compound; symmetry; theory; remark; result
TbGaF4; Cm; DD-r²SCANH; 4f levels left out; difference between the lowest direct and fundamental band gaps (E_dir − E_g) in DD-r2SCANH 0.22 eV
Be7O6S; R3; r2SCAN; -; B_0 192 GPa
Li2La2Pr4Ga; I4/mmm; PBEsol; -; "lowest optical phonon frequency at Γ 27 1/cm; maximum zone-center phonon frequency without the nonanalytic correction 326 1/cm; frequency of La vibrating in phase with its periodic images 63 1/cm"
Sc2CuN; R-3m; r2SCAN; -; "mass per unit volume 4.70 g/cc; formation energy ΔE_cp relative to the most competing phases 223 meV/atom; atomisation energy per atom 5.19 eV atom⁻¹; density of states at the Fermi level 0.61 per eV per atom"